compound, symmetry, case, functional, remark, result
Al4TaTi, #38, "(010) surface plane, t_film = 5.9 Å", DFT (PBE), -, mean nearest-neighbour (NN) spacing 2.760 angstrom; geometric slab thickness excluding atomic radii 4.136 angstrom; separation of the closest pair of atoms 2.696 angstrom
Al3LuO6, #146, -, HSE06@PBE, -, calculated largest energy gap near the Fermi level 7.186 eV; calculated ε(lowest unoccupied) − ε(highest occupied) 7.186 eV
ZrSiO4, I-4m2, "(100) surface, 5.6 Å film", DFT (PBE), -, mean nearest-neighbour (NN) spacing 1.777 angstrom; geometric slab thickness excluding atomic radii 4.732 angstrom; separation of the closest pair of atoms 1.633 angstrom
In6P4SbAs, #6, -, DFT (PBEsol), -, As–neighbour distance averaged over the 4 closest atoms 2.639 angstrom; Sb–neighbour distance averaged over the 4 closest atoms 2.754 angstrom
SnO2, #137, "neutral Sn self-interstitial, tin-rich, 24 atoms/cell", DFT (PBE), -, defect formation enthalpy ΔHf 7.74 eV
Ni2CaSi2, #139, "(100) surface plane, t_film = 3.9 Å", DFT (PBEsol), -, calculated energy band gap 0.00 eV
cubic HgCsCl3, -, -, PET-OMat-S (machine-learned potential), -, longitudinal wave speed cL in a polycrystal 2.989 km s⁻¹; polycrystalline shear wave velocity 1.519 km s⁻¹; Debye temperature from elastic wave velocities 160.5 K
RuAg2, Fm-3m, "(111) surface, 3.6 Å film", DFT (PBEsol), -, net magnetic moment μ 0.67 μ_B/atom
MgHgIn4S8, F-43m, "Zn substituting for Hg, 1 in 4", SevenNet-0+D3(BJ) (machine-learned potential), -, energy of substitution -1.16 eV
GeSi4C, P3m1, "In substituting for Ge, under -2% of biaxial strain in the (0001) plane (on the ordered crystal's own axes), 1 in 4", DFT (PBEsol), -, energy of substitution 1.10 eV
Ga2AlN3, #44, -, DFT (PBE), doubtful: it includes the strain energy of another functional's geometry, formation energy -0.68 eV/atom
Hf5N5O2, #12, "neutral vacancy on the N sublattice (site 2 of 3), 36-atom supercell, elemental reference states", optB88-vdW, doubtful: it includes the strain energy of another functional's geometry, defect formation enthalpy ΔHf 4.29 eV
NbSnSeS3, Pm, "sheet, 2 layers", PBE+D3(BJ), -, calculated energy band gap 0.00 eV
KNa3Te2O6, P-3, -, MS2, doubtful: it includes the strain energy of another functional's geometry, energy relative to the composition-weighted average of K2TeO3 and Na2TeO3 in their P-3 forms 28.86 meV per atom
LuF3, #165, -, DFT (PBE), -, calculated energy band gap 7.34 eV
PtCrTe2, #164, "(10-10) surface plane, t_film = 10.9 Å", DFT (PBE), -, E_vac − EF 4.61 eV
Cd2SrSb2, #164, "(11-20) surface plane, t_film = 4.8 Å", DFT (PBE), -, E_surf 0.39 J/m2
Ga2AlLi3S3Se3, #8, "neutral Al self-interstitial, 36-atom supercell, elemental reference states", DFT-LDA, doubtful: it includes the strain energy of another functional's geometry, defect formation enthalpy ΔHf 0.02 eV
AlGa3Zn2O8, #166, "neutral vacancy on the Zn sublattice, 28-atom supercell, elemental reference states", MACE-MPA-0 (machine-learned potential), -, defect formation enthalpy ΔHf 6.07 eV
beta-H2NiO2, -, "sheet, 2 layers thick", rev-vdW-DF2, -, ionisation energy 2.59 eV
FeCo, #13, "(001) surface plane, t_film = 5.7 Å", DFT (PBEsol), -, E_vac − EF 4.51 eV
zinc-blende SiGe, #216, -, rSCAN, -, atomic volume 21.4 Å^3/atom
Si5Ge7N16, P1, -, HSE06@PBE, -, calculated largest energy gap near the Fermi level 4.485 eV; calculated ε(lowest unoccupied) − ε(highest occupied) 4.485 eV
NiPdCoMn, #25, "(110) surface plane, t_film = 8.5 Å", DFT (PBE), -, net magnetic moment μ 1.61 μ_B/atom
Mo2SSe2Te, P3m1, "V substituting for Mo (next to 3 S and 3 Se), 25% V", r2SCAN meta-GGA, "doubtful: the moment doesn't fit the electron count, so bands are partly filled on this k-mesh", total magnetic moment per cell 0.887 Bohr magnetons; largest local spin magnetic moment μ_spin 1.020 Bohr magnetons
Ti2WHfO8, #35, "neutral vacancy on the Ti sublattice (site 2 of 2), 24-atom supercell, elemental reference states", r2SCAN meta-GGA, -, defect formation enthalpy ΔHf 4.06 eV
SnSi2CGe2, #44, -, DFT-LDA, -, formation energy 0.19 eV/atom
InSc2Y2N5, #12, "neutral Y antisite on the Sc site, 30-atom supercell", HSE06+D3(BJ), -, calculated largest energy gap near the Fermi level 1.748 eV; calculated ε(lowest unoccupied) − ε(highest occupied) 1.748 eV
V2C, #164, "(10-10) surface plane, t_film = 12.4 Å", DFT (PBEsol), -, mean nearest-neighbour (NN) spacing 1.985 angstrom; geometric slab thickness excluding atomic radii 11.01 angstrom; separation of the closest pair of atoms 1.939 angstrom
cubic InN, -, "(110) surface plane, t_film = 8.9 Å", DFT-LDA, doubtful: it includes the strain energy of another functional's geometry, E_surf 1.55 J/m2
Ni2HfSrSb2, #160, "neutral vacancy on the Sr sublattice, 24-atom supercell", DFT (PBE), -, density of states N(E) averaged over approximately EF ± 0.4 eV 0.256 states/eV per atom
Mg5ZnO6, Cmmm, "(010) surface, 6.3 Å film", DFT (PBEsol), -, E_surf 1.00 J/m2